Calculated properties

CsDySb2TeSe4 (space group Pnma)
functional: r²SCAN+rVV10
E_form: -1.02 eV per atom

Na3LaB2S6 (space group P21/c)
functional: HSE
E_form: -1.24 eV per atom

RbTaTeO6 (space group Imma)
functional: r²SCAN
E_form: -2.17 eV per atom

CuVO2 (space group C2/m)
functional: r²SCAN+U
E_form: -1.80 eV per atom

Li2MgSc4Ge2Si6O24 (space group P-1)
functional: r²SCAN
E_form: -3.00 eV per atom

K2Pd2Ge (space group Immm)
functional: r²SCAN
E_form: -0.23 eV per atom

LiFe2GaRh2O8 (space group P212121)
functional: r²SCAN+U
E_form: -1.61 eV per atom

CuCd2Se2I (space group P3m1)
functional: r²SCAN
E_form: -0.56 eV per atom

K2MgH4 (space group I4/mmm)
functional: HSE
E_form: -0.29 eV per atom

HgIn2Te4 (space group P212121)
functional: r²SCAN+rVV10
E_form: -0.37 eV per atom

BaVO3 (space group P63/mmc)
functional: GGA-PBEsol
E_form: -2.80 eV per atom

ZnP2N4 (space group I-42d)
functional: r²SCAN
E_form: -0.41 eV per atom

In5As3Se3 (space group Pmm2)
functional: r²SCAN+rVV10
E_form: -0.49 eV per atom

Ag2Zn2SiO5 (space group C2)
functional: r²SCAN
E_form: -1.56 eV per atom

Li2PtIn (space group F-43m)
functional: GGA-PBEsol
E_form: -0.56 eV per atom

tantalum trifluoride (space group Immm)
functional: rev-vdW-DF2
E_form: -2.65 eV per atom

Sr4Dy4AgCu2AuTe6Se6 (space group Pm)
functional: r²SCAN+rVV10
E_form: -1.59 eV per atom

Cd4SiAs4 (space group P21), no spin
functional: r²SCAN+rVV10
E_form: -0.13 eV per atom

Cu3SiSe3 (space group R-3)
functional: r²SCANh
E_form: -0.25 eV per atom

Nb2In2CS2 (space group R-3m)
functional: vdW-DF3-opt2
E_form: -0.74 eV per atom

Cs7GaAs2 (space group Immm)
functional: r²SCAN
E_form: -0.35 eV per atom

Sr3Ta2Si2N8 (space group Pca21)
functional: r²SCAN
E_form: -1.35 eV per atom

TaCrB2 (space group Amm2)
functional: r²SCAN
E_form: -0.57 eV per atom

ordered InAs0.6P0.4 (space group R3m)
functional: r²SCAN+rVV10
E_form: -0.35 eV per atom

(SF3)(BF4) (space group P213)
functional: HSE06+D3
E_form: -2.29 eV per atom
measured: (SF3)(BF4) (phase not stated): formation enthalpy -2025 kJ/mol (298 K)

Co2Sn3Se3 (space group R-3)
functional: r²SCAN
E_form: -0.34 eV per atom

PtAuTe4 (space group P-3m1)
functional: r²SCAN+D4
E_form: -0.23 eV per atom

LiZnBS3 (space group Cc)
functional: r²SCAN
E_form: -0.88 eV per atom

ordered Sc0.25Ga0.75N (space group P63mc)
functional: HSE
E_form: -0.82 eV per atom

VWReB6 (space group R-3m)
functional: r²SCAN+rVV10
E_form: -0.52 eV per atom

InTe2 (space group P-3m1)
functional: r²SCAN+rVV10
E_form: -0.24 eV per atom

MgCd2In2As2Se2S (space group Imm2)
functional: r²SCAN
E_form: -0.76 eV per atom